DFT results

According to HSE06, Pt(Ge) in α-Ge (at the measured lattice, charge -1, spin 1/2, about Cs symmetry, nucleus: Ge with 1 Pt at 2.39 Å and 3 Ge at 2.44 to 2.49 Å, 2.39 Å from the atom with the most spin, mean of 2 alike) (remark: sensitive to the k-mesh; rough, as it's sensitive to the k-mesh; the isotropic part lacks core polarization) has an isotropic ⁷³Ge hyperfine constant of -58.7 MHz and a b(⁷³Ge) (hyperfine tensor with A∥ = a + 2b) of -5.37 MHz. According to DD-PBE0 on HSE06 geometries, the (Ga(Ge)–Ga(Ge)) defect complex in rutile GeO2 (charge 0, spin 1, about Cs symmetry, nucleus: Ge with 6 O at 1.82 to 1.93 Å, 1.93 Å from the atom with the most spin) (remark: the isotropic part lacks core polarization) has an isotropic ⁷³Ge hyperfine constant of 4.66 MHz and a b(⁷³Ge) (hyperfine tensor with A∥ = a + 2b) of 0.14 MHz.